Relaxed structures from a DFT study of Ni(CO)4 adsorbed on Ni-terminated δ-Ni2Si(100) (axes b < a < c) precovered with 22.9 Ni per nm²

They can include metastable forms and reference structures, such as a clean host or a free molecule. Learned potentials proposed many of the starting structures, and made any amorphous part.

A slab (C4Ni73O4Si24, net moment 7.6 μB), relaxed in rev-vdW-DF2 with the first 32 atoms held:
105
Lattice="10.2355 0 0 -0.551 10.2207 0 0 0 27.5" pbc="T T F"
Ni 0.311 1.679 6
Ni 7.85 4.234 6
Ni 5.154 6.789 6
Ni 2.457 9.344 6
Ni 4.737 0.949 6.646
Ni 2.041 3.504 6.646
Ni 9.58 6.059 6.646
Ni 6.883 8.614 6.646
Si 9.008 0.055 6.872
Si 6.311 2.61 6.872
Si 3.615 5.165 6.872
Si 0.918 7.72 6.872
Si 2.542 1.332 7.232
Si -0.155 3.887 7.232
Si 7.384 6.443 7.232
Si 4.687 8.998 7.232
Ni 8.507 2.226 7.459
Ni 5.81 4.782 7.459
Ni 3.114 7.337 7.459
Ni 0.417 9.892 7.459
Ni 6.777 0.401 8.104
Ni 4.081 2.956 8.104
Ni 1.384 5.511 8.104
Ni 8.923 8.067 8.104
Ni 0.762 2.154 8.508
Ni 8.3 4.709 8.508
Ni 5.604 7.264 8.508
Ni 2.907 9.819 8.508
Ni 9.268 0.329 9.154
Ni 6.571 2.884 9.154
Ni 3.874 5.439 9.154
Ni 1.178 7.994 9.154
Si 4.981 1.209 9.357
Si 2.288 3.762 9.354
Si 9.824 6.32 9.354
Si 7.13 8.871 9.357
Si 8.767 2.501 9.726
Si 3.371 7.609 9.741
Si 6.069 5.049 9.751
Si 0.67 10.165 9.751
Ni 2.786 1.594 10.013
Ni 0.096 4.152 9.992
Ni 7.633 6.701 10.013
Ni 4.94 9.265 10.008
Ni 7.234 0.883 10.557
Ni 4.524 3.421 10.56
Ni 1.826 5.978 10.554
Ni 9.364 8.534 10.56
Ni 0.314 1.718 10.981
Ni 7.89 4.238 10.981
Ni 5.182 6.825 10.973
Ni 2.491 9.374 10.974
Ni 4.733 0.963 11.641
Ni 2.033 3.509 11.634
Ni 9.585 6.052 11.635
Ni 6.898 8.611 11.641
Si 9.015 0.056 11.87
Si 6.312 2.617 11.869
Si 3.6 5.162 11.871
Si 0.916 7.705 11.873
Ni 5.85 4.821 12.333
Ni 3.137 7.361 12.331
Ni 0.454 9.934 12.334
Si 2.599 1.412 12.403
Si -0.108 3.937 12.359
Si 7.46 6.504 12.403
Si 4.742 9.055 12.389
Ni 8.542 2.263 12.457
Ni 6.876 0.505 12.968
Ni 4.136 3.112 13.029
Ni 1.452 5.582 13.041
Ni 9.075 8.131 13.029
Ni 0.652 2.041 13.486
Ni 8.193 4.594 13.484
Ni 5.501 7.14 13.458
Ni 2.789 9.71 13.458
Ni 9.255 0.293 14.081
Ni 6.538 2.868 14.079
Ni 3.897 5.445 14.065
Ni 1.184 8.018 14.066
Ni 4.953 1.209 14.315
Ni 7.131 8.843 14.316
Ni 2.774 1.603 14.691
Ni 2.297 3.818 14.684
Ni 0.022 4.076 14.714
Ni 9.88 6.333 14.676
Ni 7.642 6.688 14.691
Ni 3.436 7.677 14.702
Ni 4.948 9.272 14.689
Ni 6.103 5.05 14.763
Ni 0.669 10.199 14.765
Ni 8.676 2.403 14.894
Ni 7.087 0.728 15.295
Ni 4.56 3.334 15.441
Ni 9.275 8.563 15.443
Ni 1.968 6.126 15.455
C 2.685 4.591 16.339
C 0.396 6.755 16.334
C 9.689 3.501 16.393
O 8.929 2.729 16.928
Ni 0.721 4.796 16.905
O 3.658 4.238 17.011
O -0.014 7.699 17.012
C 0.704 4.766 18.679
O 0.69 4.744 19.826

A slab (C4Ni73O4Si24, net moment 8.7 μB), relaxed in rev-vdW-DF2 with the first 32 atoms held:
105
Lattice="10.2355 0 0 -0.551 10.2207 0 0 0 27.5" pbc="T T F"
Ni 0.311 1.679 6
Ni 7.85 4.234 6
Ni 5.154 6.789 6
Ni 2.457 9.344 6
Ni 4.737 0.949 6.646
Ni 2.041 3.504 6.646
Ni 9.58 6.059 6.646
Ni 6.883 8.614 6.646
Si 9.008 0.055 6.872
Si 6.311 2.61 6.872
Si 3.615 5.165 6.872
Si 0.918 7.72 6.872
Si 2.542 1.332 7.232
Si -0.155 3.887 7.232
Si 7.384 6.443 7.232
Si 4.687 8.998 7.232
Ni 8.507 2.226 7.459
Ni 5.81 4.782 7.459
Ni 3.114 7.337 7.459
Ni 0.417 9.892 7.459
Ni 6.777 0.401 8.104
Ni 4.081 2.956 8.104
Ni 1.384 5.511 8.104
Ni 8.923 8.067 8.104
Ni 0.762 2.154 8.508
Ni 8.3 4.709 8.508
Ni 5.604 7.264 8.508
Ni 2.907 9.819 8.508
Ni 9.268 0.329 9.154
Ni 6.571 2.884 9.154
Ni 3.874 5.439 9.154
Ni 1.178 7.994 9.154
Si 4.976 1.206 9.359
Si 2.278 3.764 9.363
Si 9.827 6.31 9.363
Si 7.127 8.867 9.359
Si 8.77 2.504 9.735
Si 6.077 5.048 9.743
Si 3.373 7.61 9.746
Si 0.669 10.173 9.743
Ni 2.781 1.599 10.028
Ni 7.638 6.695 10.028
Ni 4.935 9.259 10.021
Ni 0.086 4.141 10.057
Ni 7.229 0.877 10.545
Ni 4.526 3.425 10.541
Ni 1.826 5.978 10.531
Ni 9.367 8.537 10.541
Ni 0.313 1.711 10.994
Ni 7.882 4.238 10.994
Ni 5.198 6.807 10.969
Ni 2.472 9.389 10.969
Ni 4.719 0.937 11.635
Ni 2.015 3.502 11.641
Ni 9.579 6.033 11.641
Ni 6.872 8.595 11.635
Si 8.996 0.066 11.854
Si 6.324 2.599 11.853
Si 3.624 5.167 11.859
Si 0.92 7.73 11.859
Ni 5.851 4.802 12.339
Ni 3.16 7.385 12.281
Ni 0.436 9.934 12.339
Si 2.579 1.399 12.449
Si 7.449 6.483 12.448
Si 4.739 9.052 12.431
Ni 8.544 2.265 12.468
Si -0.07 3.977 12.562
Ni 4.173 3.058 12.946
Ni 9.02 8.165 12.947
Ni 6.862 0.49 12.97
Ni 1.529 5.664 12.962
Ni 0.561 1.97 13.532
Ni 8.128 4.499 13.532
Ni 5.426 7.055 13.478
Ni 2.708 9.631 13.478
Ni 9.159 0.242 14.084
Ni 6.489 2.771 14.083
Ni 3.804 5.346 14.111
Ni 1.088 7.918 14.111
Ni 2.172 3.677 14.205
Ni 9.746 6.199 14.205
Ni 4.861 1.105 14.261
Ni 7.032 8.746 14.261
Ni 3.285 7.518 14.727
Ni 4.831 9.149 14.722
Ni 2.679 1.512 14.754
Ni 5.995 4.946 14.788
Ni 7.556 6.589 14.753
Ni 0.571 10.086 14.789
Ni 8.653 2.381 14.994
Ni 0.012 4.063 15.019
Ni 6.989 0.625 15.317
Ni 4.356 3.252 15.259
Ni 1.708 5.853 15.324
Ni 9.203 8.358 15.259
C 8.208 1.917 16.7
C 0.485 4.566 16.723
O 7.455 1.12 17.218
O 1.24 5.359 17.238
Ni 9.456 3.243 17.281
C 0.331 2.173 18.221
C 8.321 4.307 18.2
O 1.03 1.501 18.834
O 7.61 4.976 18.802

A slab (C4Ni73O4Si24, net moment 7.7 μB), relaxed in rev-vdW-DF2 with the first 32 atoms held:
105
Lattice="10.2355 0 0 -0.551 10.2207 0 0 0 27.5" pbc="T T F"
Ni 0.311 1.679 6
Ni 7.85 4.234 6
Ni 5.154 6.789 6
Ni 2.457 9.344 6
Ni 4.737 0.949 6.646
Ni 2.041 3.504 6.646
Ni 9.58 6.059 6.646
Ni 6.883 8.614 6.646
Si 9.008 0.055 6.872
Si 6.311 2.61 6.872
Si 3.615 5.165 6.872
Si 0.918 7.72 6.872
Si 2.542 1.332 7.232
Si -0.155 3.887 7.232
Si 7.384 6.443 7.232
Si 4.687 8.998 7.232
Ni 8.507 2.226 7.459
Ni 5.81 4.782 7.459
Ni 3.114 7.337 7.459
Ni 0.417 9.892 7.459
Ni 6.777 0.401 8.104
Ni 4.081 2.956 8.104
Ni 1.384 5.511 8.104
Ni 8.923 8.067 8.104
Ni 0.762 2.154 8.508
Ni 8.3 4.709 8.508
Ni 5.604 7.264 8.508
Ni 2.907 9.819 8.508
Ni 9.268 0.329 9.154
Ni 6.571 2.884 9.154
Ni 3.874 5.439 9.154
Ni 1.178 7.994 9.154
Si 2.282 3.759 9.347
Si 4.982 1.206 9.376
Si 9.826 6.312 9.359
Si 7.124 8.875 9.359
Si 6.068 5.056 9.738
Si 0.682 10.168 9.721
Si 8.767 2.492 9.755
Si 3.369 7.615 9.752
Ni 2.792 1.593 10.026
Ni 0.089 4.139 10.035
Ni 7.637 6.711 10.009
Ni 4.929 9.259 10.032
Ni 4.524 3.425 10.541
Ni 1.827 5.981 10.535
Ni 7.222 0.861 10.554
Ni 9.378 8.553 10.555
Ni 0.357 1.667 10.98
Ni 7.867 4.274 10.969
Ni 5.192 6.817 10.972
Ni 2.453 9.388 10.987
Ni 2.04 3.497 11.619
Ni 9.576 6.042 11.637
Ni 6.876 8.618 11.641
Ni 4.72 0.933 11.665
Si 9.015 0.056 11.876
Si 6.304 2.601 11.857
Si 3.613 5.161 11.853
Si 0.919 7.736 11.861
Ni 8.547 2.269 12.302
Ni 5.834 4.807 12.339
Ni 3.161 7.396 12.318
Si 7.431 6.49 12.402
Si 4.752 9.071 12.449
Si 2.591 1.403 12.454
Si -0.066 3.957 12.47
Ni 0.455 9.917 12.485
Ni 6.855 0.536 13.015
Ni 4.205 3.026 13.001
Ni 1.503 5.674 12.956
Ni 9.019 8.141 12.961
Ni 0.576 1.966 13.487
Ni 8.151 4.535 13.468
Ni 5.451 7.099 13.472
Ni 2.769 9.692 13.521
Ni 9.217 0.232 14.095
Ni 6.526 2.837 14.071
Ni 2.191 3.716 14.121
Ni 3.83 5.398 14.064
Ni 1.122 7.921 14.107
Ni 9.789 6.222 14.317
Ni 7.063 8.796 14.279
Ni 4.932 1.184 14.608
Ni 8.722 2.416 14.739
Ni 7.584 6.625 14.708
Ni 4.887 9.184 14.735
Ni 2.647 1.583 14.846
Ni 0.026 4.058 14.769
Ni 6.031 5.018 14.754
Ni 3.315 7.564 14.763
Ni 0.581 10.04 14.948
Ni 9.197 8.333 15.283
Ni 7.216 0.693 15.411
Ni 4.389 3.454 15.437
Ni 1.744 5.806 15.356
C 5.313 1.864 16.296
C 1.985 1.055 16.491
C 3.241 3.989 16.742
O 6.358 1.632 16.916
O 1.108 0.374 16.965
Ni 3.496 2.055 17.084
O 2.489 4.861 17.077
C 3.645 1.675 18.814
O 3.722 1.436 19.933

A slab (C4Ni73O4Si24, net moment 8.1 μB), relaxed in rev-vdW-DF2 with the first 32 atoms held:
105
Lattice="10.2355 0 0 -0.551 10.2207 0 0 0 27.5" pbc="T T F"
Ni 0.311 1.679 6
Ni 7.85 4.234 6
Ni 5.154 6.789 6
Ni 2.457 9.344 6
Ni 4.737 0.949 6.646
Ni 2.041 3.504 6.646
Ni 9.58 6.059 6.646
Ni 6.883 8.614 6.646
Si 9.008 0.055 6.872
Si 6.311 2.61 6.872
Si 3.615 5.165 6.872
Si 0.918 7.72 6.872
Si 2.542 1.332 7.232
Si -0.155 3.887 7.232
Si 7.384 6.443 7.232
Si 4.687 8.998 7.232
Ni 8.507 2.226 7.459
Ni 5.81 4.782 7.459
Ni 3.114 7.337 7.459
Ni 0.417 9.892 7.459
Ni 6.777 0.401 8.104
Ni 4.081 2.956 8.104
Ni 1.384 5.511 8.104
Ni 8.923 8.067 8.104
Ni 0.762 2.154 8.508
Ni 8.3 4.709 8.508
Ni 5.604 7.264 8.508
Ni 2.907 9.819 8.508
Ni 9.268 0.329 9.154
Ni 6.571 2.884 9.154
Ni 3.874 5.439 9.154
Ni 1.178 7.994 9.154
Si 4.978 1.211 9.367
Si 2.282 3.761 9.365
Si 9.82 6.31 9.356
Si 7.129 8.866 9.362
Si 8.772 2.502 9.721
Si 3.374 7.613 9.735
Si 6.071 5.047 9.758
Si 0.671 10.172 9.751
Ni 2.782 1.595 10.036
Ni 0.091 4.144 10.044
Ni 7.625 6.69 10.043
Ni 4.943 9.267 10.011
Ni 1.839 5.973 10.527
Ni 9.353 8.539 10.529
Ni 7.233 0.888 10.561
Ni 4.523 3.419 10.552
Ni 0.302 1.718 10.989
Ni 7.896 4.214 10.987
Ni 5.166 6.831 10.971
Ni 2.498 9.376 10.964
Ni 4.724 0.945 11.648
Ni 2.022 3.498 11.642
Ni 9.564 6.036 11.624
Ni 6.875 8.589 11.642
Si 0.91 7.72 11.807
Si 9.003 0.064 11.871
Si 6.326 2.607 11.891
Si 3.618 5.166 11.878
Ni 5.864 4.831 12.289
Ni 3.133 7.374 12.337
Ni 0.461 9.938 12.306
Si 4.731 9.039 12.41
Si 2.598 1.417 12.457
Ni 8.534 2.245 12.493
Si -0.093 3.959 12.533
Si 7.47 6.506 12.501
Ni 6.856 0.467 12.97
Ni 4.215 3.086 12.991
Ni 1.494 5.637 12.957
Ni 9.036 8.21 12.955
Ni 0.563 1.954 13.514
Ni 8.097 4.481 13.52
Ni 5.418 7.06 13.482
Ni 2.728 9.642 13.471
Ni 1.093 7.92 14.027
Ni 9.169 0.22 14.119
Ni 6.488 2.754 14.139
Ni 3.766 5.371 14.118
Ni 9.694 6.206 14.128
Ni 2.179 3.676 14.177
Ni 4.877 1.104 14.304
Ni 7.058 8.73 14.3
Ni 2.684 1.507 14.738
Ni 5.958 4.933 14.737
Ni 4.847 9.145 14.714
Ni 7.523 6.565 14.797
Ni 3.271 7.537 14.777
Ni 0.584 10.076 14.754
Ni 0.017 4.077 14.946
Ni 8.66 2.362 14.96
Ni 7.028 0.629 15.287
Ni 4.325 3.263 15.342
Ni 9.258 8.322 15.349
Ni 1.593 5.918 15.377
C 9.747 3.425 16.572
C 0.561 6.557 16.699
O 8.993 2.598 17.021
O -0.145 7.497 16.986
O 3.554 3.652 17.274
C 2.461 4.071 17.318
Ni 0.784 4.717 17.336
C -0.001 4.907 18.927
O 9.735 5.027 19.953

A slab (C4Ni73O4Si24, net moment 8 μB), relaxed in rev-vdW-DF2 with the first 32 atoms held:
105
Lattice="10.2355 0 0 -0.551 10.2207 0 0 0 27.5" pbc="T T F"
Ni 0.311 1.679 6
Ni 7.85 4.234 6
Ni 5.154 6.789 6
Ni 2.457 9.344 6
Ni 4.737 0.949 6.646
Ni 2.041 3.504 6.646
Ni 9.58 6.059 6.646
Ni 6.883 8.614 6.646
Si 9.008 0.055 6.872
Si 6.311 2.61 6.872
Si 3.615 5.165 6.872
Si 0.918 7.72 6.872
Si 2.542 1.332 7.232
Si -0.155 3.887 7.232
Si 7.384 6.443 7.232
Si 4.687 8.998 7.232
Ni 8.507 2.226 7.459
Ni 5.81 4.782 7.459
Ni 3.114 7.337 7.459
Ni 0.417 9.892 7.459
Ni 6.777 0.401 8.104
Ni 4.081 2.956 8.104
Ni 1.384 5.511 8.104
Ni 8.923 8.067 8.104
Ni 0.762 2.154 8.508
Ni 8.3 4.709 8.508
Ni 5.604 7.264 8.508
Ni 2.907 9.819 8.508
Ni 9.268 0.329 9.154
Ni 6.571 2.884 9.154
Ni 3.874 5.439 9.154
Ni 1.178 7.994 9.154
Si 4.978 1.223 9.378
Si 2.299 3.759 9.367
Si 9.811 6.321 9.365
Si 7.133 8.862 9.366
Si 8.773 2.491 9.72
Si 3.371 7.618 9.686
Si 6.056 5.058 9.757
Si 0.682 10.166 9.76
Ni 0.113 4.164 9.996
Ni 4.945 9.275 9.997
Ni 2.783 1.586 10.062
Ni 7.601 6.68 10.082
Ni 9.356 8.531 10.521
Ni 7.217 0.884 10.567
Ni 4.51 3.438 10.557
Ni 1.897 5.976 10.583
Ni 0.324 1.742 10.98
Ni 7.932 4.209 10.96
Ni 5.06 6.872 10.998
Ni 2.533 9.314 10.988
Ni 2.064 3.525 11.642
Ni 9.545 6.049 11.632
Ni 6.87 8.57 11.641
Ni 4.713 0.96 11.659
Si 0.928 7.708 11.811
Si 9.008 0.047 11.868
Si 6.322 2.622 11.92
Si 3.618 5.199 12.093
Ni 5.899 4.88 12.165
Ni 0.49 9.951 12.261
Ni 8.516 2.207 12.395
Si -0.131 3.902 12.369
Si 4.695 9.014 12.357
Si 2.622 1.466 12.521
Si 7.477 6.541 12.608
Ni 3.088 7.365 12.597
Ni 9.069 8.231 12.939
Ni 6.838 0.428 12.977
Ni 4.268 3.143 13.007
Ni 1.391 5.588 12.997
Ni 0.55 1.925 13.494
Ni 8.057 4.447 13.471
Ni 5.378 7.027 13.508
Ni 2.699 9.659 13.493
Ni 1.045 7.873 14.034
Ni 9.16 0.2 14.139
Ni 6.505 2.709 14.191
Ni 2.173 3.622 14.188
Ni 9.572 6.214 14.186
Ni 4.851 1.118 14.277
Ni 7.078 8.665 14.262
Ni 3.622 5.491 14.444
Ni -0.046 4.043 14.649
Ni 5.859 4.871 14.576
Ni 4.886 9.168 14.62
Ni 0.562 10.034 14.736
Ni 2.655 1.465 14.815
Ni 8.695 2.364 14.857
Ni 7.408 6.489 14.91
Ni 3.175 7.739 15.1
Ni 7.068 0.624 15.292
Ni 4.333 3.186 15.4
Ni 9.199 8.299 15.364
Ni 1.394 5.815 15.456
C 3.06 5.041 16.219
C 3.636 8.391 16.742
C 0.764 6.902 16.784
O 3.446 4.092 16.906
O -0.144 7.627 17.093
Ni 2.631 6.774 17.225
O 4.157 9.227 17.386
C 2.894 6.587 18.978
O 3.039 6.473 20.11

A slab (Ni72Si24, net moment 10.8 μB), relaxed in rev-vdW-DF2 with the first 32 atoms held:
96
Lattice="10.2355 0 0 -0.551 10.2207 0 0 0 27.5" pbc="T T F"
Ni 0.311 1.679 6
Ni 7.85 4.234 6
Ni 5.154 6.789 6
Ni 2.457 9.344 6
Ni 4.737 0.949 6.646
Ni 2.041 3.504 6.646
Ni 9.58 6.059 6.646
Ni 6.883 8.614 6.646
Si 9.008 0.055 6.872
Si 6.311 2.61 6.872
Si 3.615 5.165 6.872
Si 0.918 7.72 6.872
Si 2.542 1.332 7.232
Si -0.155 3.887 7.232
Si 7.384 6.443 7.232
Si 4.687 8.998 7.232
Ni 8.507 2.226 7.459
Ni 5.81 4.782 7.459
Ni 3.114 7.337 7.459
Ni 0.417 9.892 7.459
Ni 6.777 0.401 8.104
Ni 4.081 2.956 8.104
Ni 1.384 5.511 8.104
Ni 8.923 8.067 8.104
Ni 0.762 2.154 8.508
Ni 8.3 4.709 8.508
Ni 5.604 7.264 8.508
Ni 2.907 9.819 8.508
Ni 9.268 0.329 9.154
Ni 6.571 2.884 9.154
Ni 3.874 5.439 9.154
Ni 1.178 7.994 9.154
Si 4.981 1.206 9.359
Si 2.285 3.761 9.36
Si 9.823 6.316 9.36
Si 7.127 8.871 9.359
Si 8.765 2.499 9.743
Si 6.068 5.054 9.743
Si 3.372 7.609 9.743
Si 0.675 10.164 9.744
Ni 2.788 1.592 10.021
Ni 0.092 4.148 10.021
Ni 7.631 6.703 10.021
Ni 4.935 9.259 10.02
Ni 7.222 0.87 10.547
Ni 4.524 3.425 10.547
Ni 1.828 5.98 10.548
Ni 9.367 8.535 10.548
Ni 0.34 1.71 10.98
Ni 7.88 4.264 10.979
Ni 5.182 6.821 10.979
Ni 2.487 9.374 10.98
Ni 4.728 0.939 11.642
Ni 2.031 3.493 11.642
Ni 9.57 6.049 11.643
Ni 6.874 8.604 11.642
Si 9.011 0.058 11.867
Si 6.314 2.613 11.866
Si 3.618 5.168 11.867
Si 0.921 7.723 11.868
Ni 8.54 2.261 12.336
Ni 5.844 4.817 12.333
Ni 3.147 7.371 12.337
Ni 0.451 9.928 12.334
Si 2.597 1.39 12.443
Si -0.101 3.944 12.441
Si 7.439 6.501 12.443
Si 4.741 9.054 12.44
Ni 6.878 0.506 12.96
Ni 4.181 3.063 12.961
Ni 1.484 5.615 12.961
Ni 9.024 8.174 12.961
Ni 0.59 1.972 13.494
Ni 8.127 4.527 13.492
Ni 5.431 7.082 13.493
Ni 2.735 9.638 13.493
Ni 9.199 0.256 14.121
Ni 6.504 2.811 14.119
Ni 3.805 5.367 14.12
Ni 1.111 7.922 14.121
Ni 4.905 1.126 14.285
Ni 2.208 3.68 14.291
Ni 9.747 6.237 14.283
Ni 7.051 8.791 14.286
Ni 2.715 1.514 14.753
Ni 8.7 2.429 14.795
Ni 0.017 4.071 14.75
Ni 6.002 4.984 14.793
Ni 7.556 6.624 14.753
Ni 3.307 7.54 14.796
Ni 4.86 9.18 14.75
Ni 0.609 10.095 14.795
Ni 7.08 0.72 15.281
Ni 4.385 3.275 15.281
Ni 1.688 5.831 15.282
Ni 9.226 8.385 15.282
